Calculations on Fm-3m Ir2P(110) on Pm-3m CoAl(110) with r²SCAN+rVV10 yield an ideal work of separation (W$_{sep}$) of 4.86 J/m^2, a minimum interfacial distance of 2.37 Å and a contact potential difference of 0.147 eV.
With r²SCAN+rVV10 with HSE06 band edges, we obtain for R3c LiTaO3(11-20) on C2/m Zn2V2O7(111) a valence band offset (LiTaO$_{3}$ relative to Zn$_{2}$V$_{2}$O$_{7}$) of -0.717 eV and a conduction band offset (LiTaO$_{3}$ relative to Zn$_{2}$V$_{2}$O$_{7}$) of 1.07 eV.
With r²SCAN+rVV10 with HSE06 band edges, we obtain for Cs$_{2}$PbCl$_{6}$(100) grown on GdNbO$_{4}$(010) (remark: 4f levels left out) a valence band offset (Cs$_{2}$PbCl$_{6}$ relative to GdNbO$_{4}$) of 0.349 eV and a conduction band offset (Cs$_{2}$PbCl$_{6}$ relative to GdNbO$_{4}$) of -2.42 eV.
With r²SCAN+rVV10, we obtain for a film of TiAl(110) on cubic CdS(110) (remark: this method failed a lab check: work of separation) an ideal work of separation (W$_{sep}$) of 1.46 J/m^2.
With r²SCAN+rVV10, we obtain for a film of Si$_{2}$N$_{2}$O(110) on La$_{2}$O$_{2}$S(0001) an ideal work of separation (W$_{sep}$) of 2.34 J/m^2, a minimum interfacial distance of 1.64 Å and an interface dipole barrier of 2.19 eV.
Calculations on Cmcm BaPd(010) on Fd-3m C(110) with r²SCAN+rVV10 yield a minimum interfacial distance of 2.72 Å.
Calculations on Ag(111) on Y2Si2O7(110) (thortveitite structure) with r²SCAN+rVV10 (remark: this method failed a lab check: a work of adhesion's change between two substrates) yield a separation work of 0.700 J/m^2, a W$_{ad}$ (capped at 2γ_metal) of 0.696 J/m^2 and an equilibrium wetting angle θ$_{eq}$ of 116 degrees.
With HSE06 with r²SCAN's spin-orbit shift, we obtain for Mo$_{0.5}$W$_{0.5}$Te$_{2}$/GeH bilayer a calculated E$_{g}$(GeH) of 1.95 eV and a calculated E$_{g}$(Mo$_{0.5}$W$_{0.5}$Te$_{2}$) of 1.29 eV.
With dielectric-dependent PBE0, we obtain for a-Al$_{0.8}$Tb$_{0.2}$O$_{0.91}$N$_{0.39}$/4H-SiC (remark: a learned potential made the glass; 4f levels left out) a calculated dielectric film band gap (E$_{g}$) of 4.91 eV.
With r²SCAN+rVV10, we obtain for a film of SrO(100) on LaOCl(001) an ideal work of separation (W$_{sep}$) of 0.274 J/m^2, a minimum interfacial distance of 3.23 Å and an interface dipole barrier of -0.137 eV.
Calculations on a film of RuAl(100) on CuBSe$_{2}$(110) with r²SCAN+rVV10 (remark: this method failed a lab check: work of separation) yield an ideal work of separation (W$_{sep}$) of 3.59 J/m^2.
With r²SCAN+rVV10, we obtain for a film of AlInN$_{2}$(010) [wurtzite (10-10)] on Sr$_{2}$ZnN$_{2}$(110) an ideal work of separation (W$_{sep}$) of 1.34 J/m^2, a minimum interfacial distance of 2.44 Å and an interface dipole barrier of 2.23 eV.